First-principles data

crystal; symmetry; method; result
SnIn3Sc4; No. 25; r²SCAN; "interband imaginary permittivity ε″ at 3 eV 8.5; interband imaginary permittivity ε″ at 5 eV 14"
TaCuF6; No. 87; r²SCAN; electron effective mass 20.00 m_e
NpTl2RbCl6; No. 146; r²SCAN+rVV10 shifted to the HSE06 gap; "static refractive index n(0) 1.75; optical permittivity ε_opt 3.05; refractive index n (λ = 589 nm) 1.78; zero-frequency electronic birefringence Δn(0) 0.005; optical anisotropy Δn (589 nm) 0.003; Vd 35"
RhNi2Mn3P3; No. 38; r²SCAN; "shortest Ni–P bond length 2.25 Å; shortest Mn–P bond length 2.31 Å; shortest Rh–P bond length 2.35 Å"
YCuHfS4; Imma; HSE; "calculated lowest direct bandgap 0.99 eV; calculated Eg^SOC 0.99 eV; calculated direct band gap with SOC 0.99 eV"
Sn3Au4CaBa2; No. 115; r²SCAN; "CIE 1976 lightness 79; colour parameter a* -1; b* value 4; chroma (C*ab) 4"
Zn2IrSr2; No. 12; r²SCAN; "ε1 at 633 nm -1.2; Im(ε) at 633 nm 17"
C17H16Br2N2O2Zn; No. 2; r²SCAN+rVV10; "distance to the convex hull 250 meV atom⁻¹; cohesive energy per atom 4.85 eV per atom; ρ 2.08 g cm⁻³"
In4Ag15Sb; No. 123; r²SCAN; "Vzz(Sb) 4.19 ×10²¹ V/m²; asymmetry parameter η of the Sb EFG tensor 0.00; magnitude of the Sb quadrupole coupling constant 55.0 MHz; highest ν_NQR(Sb) 16.5 MHz"
Pd12Cu3Ga; P4/mmm; r²SCAN; magnetic moment per atom 0.00 μB per atom
CoNiAgF6; No. 15; r²SCAN+U; "average spin moment per Ni atom including induced moments 2 μB; average spin moment per Co atom including induced moments 4 μB"
UIClF; No. 160; r²SCAN+rVV10 shifted to the HSE06 gap; "calculated absorption onset energy minus bandgap 0.07 eV; photon energy hν at the 10 per micron onset of direct absorption 2.90 eV; α_dir(589 nm) 0.00 per μm; ideal solar cell efficiency η (thickness L = 0.5 μm, direct absorption) 7.4 %"